Formula & System & Method & Ru-Al bond length (min) [Å] & Longest Ru–Al bond [Å] & Shortest Ru–Ru bond length [Å] & Longest Ru-Ru bond distance [Å] & Interatomic distance of the Ru-O bond (substrate to adsorbate) [Å] \\
\hline
pristine RuAl(110) & surface Ru atom (bonded to 6 Al and 4 Ru, and to O of the adsorbate; level with the adsorbate-free surface's top heavy atom; one of 2 alike) beside adsorbed atomic O, coverage 1.00 per nm² & r2SCAN+rVV10 & 2.54 & 2.76 & 2.92 & 3.01 & 2.01 \\